First-principles data

[GGA-PBEsol] cubic LaRbCs2F6 (No. 225): lowest q = 0 optical phonon frequency ν_opt (minus sign if imaginary) = -88.99 cm^-1, mean electronic dielectric constant ε∞ = 2.205, long-wavelength refractive index n∞ averaged over polarisation directions = 1.485, double refraction (ne − no) = 0.000
[MACE-MPA-0 (machine-learned potential)] trigonal W2TiTa3C3 (No. 156): lowest q = 0 optical phonon frequency ν_opt (minus sign if imaginary) = 41.86 cm^-1
[GGA-PBEsol] trigonal Te (P3121): lowest q = 0 optical phonon frequency ν_opt (minus sign if imaginary) = 80.20 cm^-1
[PET-OMAD-S+D3(BJ) (machine-learned potential)] Cl (Cmce), at 3 GPa: lowest q = 0 optical phonon frequency ν_opt (minus sign if imaginary) = 36.09 cm^-1
[GGA-PBEsol] InAlSbAs (Pmm2): lowest q = 0 optical phonon frequency ν_opt (minus sign if imaginary) = 53.51 cm^-1
[MACE-MPA-0 (machine-learned potential)] TiVPd4 (C2/m): lowest q = 0 optical phonon frequency ν_opt (minus sign if imaginary) = 90.73 cm^-1
[PET-OMat-S (machine-learned potential)] rhombohedral GaIn3BP5 (No. 160): lowest q = 0 optical phonon frequency ν_opt (minus sign if imaginary) = 41.21 cm^-1
[MACE-MPA-0+D3(BJ) (machine-learned potential)] rhombohedral Al2YCNO (No. 166): lowest q = 0 optical phonon frequency ν_opt (minus sign if imaginary) = 90.23 cm^-1
[SevenNet-0 (machine-learned potential)] orthorhombic HgAgF5 (No. 71) (remark: doubtful: it relaxed to a cell whose proportions differ from the given one's by over 8%): lowest q = 0 optical phonon frequency ν_opt (minus sign if imaginary) = -116.7 cm^-1
[PET-MAD-S 1.6 (machine-learned potential)] orthorhombic Sc2S2Se (No. 71): lowest q = 0 optical phonon frequency ν_opt (minus sign if imaginary) = 71.08 cm^-1
[MACE-MPA-0 (machine-learned potential)] TmCsTe2 (R-3m): lowest q = 0 optical phonon frequency ν_opt (minus sign if imaginary) = 45.33 cm^-1
[DFT-LDA] rhombohedral CS14 (No. 166), P = 1.5 GPa: lowest q = 0 optical phonon frequency ν_opt (minus sign if imaginary) = 50.56 cm^-1
[PET-OMAD-S (machine-learned potential)] tetragonal Au4Zr (No. 87): lowest q = 0 optical phonon frequency ν_opt (minus sign if imaginary) = 78.85 cm^-1
[GGA-PBEsol] tetragonal GaCuCl4 (No. 82): lowest q = 0 optical phonon frequency ν_opt (minus sign if imaginary) = 54.58 cm^-1
[PET-OMAD-S (machine-learned potential)] monoclinic Ag4Pd5 (No. 12): lowest q = 0 optical phonon frequency ν_opt (minus sign if imaginary) = 76.73 cm^-1
[GGA-PBEsol] rhombohedral V6NO (No. 148): lowest q = 0 optical phonon frequency ν_opt (minus sign if imaginary) = 91.79 cm^-1